Simulation summary

Formula & Case & Functional & Remark & Result \\
\hline
amorphous SiO$_2$ with 4.1 OH/nm² & bis(ethylcyclopentadienyl)ruthenium adsorbed on a full inhibitor layer of octylphosphonic acid (bound by OctPO3H2 + OH* → PC8H18O3* + H2O; 4.1 per nm²), less one molecule per cell,, 1.45 nm² cell, gas at 10 Pa & transition-state theory on optB88-vdW//r²SCAN+rVV10 & not checked against measurements; one patch of a glass that a learned potential made; the reference layer relaxed to a lower form; the slab has a lower form; with estimated vibrations & common logarithm of the fraction of sites occupied by the intact molecule at equilibrium at 250 °C, disregarding reactions -5.5 \\
clean TiN(100) & reaction MoO2Cl2 → MoO2Cl* + Cl* at a full inhibitor layer of methanethiol (bound by MeSH → CH3S* + ½ H2; 6.2 per nm²), 1.78 nm² cell & r²SCAN+rVV10 & not checked against measurements; a product has no bond to the surface, and might desorb; other bonds change too & E(adsorbed products) − E(separated reactants) -0.84 eV \\
clean (110) surface of tungsten & reaction [C8H17S]* + MoCl5 → Cl* + [C8H17S]MoCl4* at a full inhibitor layer of 1-octanethiol (bound by OctSH → C8H17S* + ½ H2; 6.1 per nm²), less one molecule per cell,, 1.48 nm² cell & rev-vdW-DF2//r²SCAN+rVV10 & not checked against measurements; the top may be a constrained point on the way into the layer & apparent barrier (transition state vs. separated reactants) -0.09 eV \\
amorphous HfO2 with 6.7 OH per nm² & trichloro(cyclopentadienyl)hafnium adsorbed on a full inhibitor layer of aniline (bound by aniline + OH* → C6H6N* + H2O; 4.2 per nm²), less one molecule per cell,, 1.19 nm² cell & transition-state theory on r²SCAN+rVV10 & not checked against measurements; one patch of a glass that a learned potential made; with estimated vibrations & Arrhenius E$_a$ for molecular desorption at 250 °C 0.67 eV; log10 of the desorption prefactor of the molecularly adsorbed species in s⁻¹ at 250 °C 17.8; log10 of the rate constant for non-dissociative desorption in s⁻¹ at 150 °C 9.7; log10 of the rate constant for non-dissociative desorption in s⁻¹ at 250 °C 11.3; log10 of the rate constant for non-dissociative desorption in s⁻¹ at 350 °C 12.3 \\
clean (0001) surface of ruthenium & H2O adsorbed on a full inhibitor layer of CF3COOH (bound by CF3COOH → C2O2F3* + ½ H2; 6.3 per nm²), 1.57 nm² cell & transition-state theory on optB88-vdW//r²SCAN+rVV10 & r2SCAN+rVV10 missed its lab check on layers' densities and losses & Arrhenius E$_a$ for molecular desorption at 250 °C 0.97 eV; log10 of the rate constant for non-dissociative desorption in s⁻¹ at 150 °C 5.6; log10 of the rate constant for non-dissociative desorption in s⁻¹ at 250 °C 7.8; log10 of the rate constant for non-dissociative desorption in s⁻¹ at 350 °C 9.3; log10 of the rate constant for non-dissociative desorption in s⁻¹ at 450 °C 10.4 \\